formula & case & theory & remark & result \\
\hline
Cl-covered Al(111) at a coverage of 7.3 Cl atoms/nm², starting from the clean surface & 0.83 nm² surface cell & r2SCAN+rVV10 & a rebuilt layer, which a real surface needn't reach; from a provisional projection & mean ICOHP per Cl–Al bond, added Cl with 2 Al neighbours -3.93 eV; average Cl–Al ICOBI of added Cl atoms coordinated to 2 Al 0.49 \\
rearranged configuration of a-Al2O3 with surface OH after HCl adsorption at 5.4 molecules/nm² & 1.11 nm² surface cell & r2SCAN+rVV10 & a rebuilt layer, which a real surface needn't reach; from a provisional projection; one patch of a glass that a learned potential made & mean ICOHP per Cl–Al bond, added Cl with 1 Al neighbours -6.38 eV; average Cl–Al ICOBI of added Cl atoms coordinated to 1 Al 0.74 \\
initially bare AlN(10-10) surface at HCl coverage of 1.1 nm⁻² & 0.93 nm² surface cell & r2SCAN+rVV10 & from a provisional projection & mean ICOHP per Cl–Al bond, added Cl with 1 Al neighbours -7.20 eV; average Cl–Al ICOBI of added Cl atoms coordinated to 1 Al 0.83 \\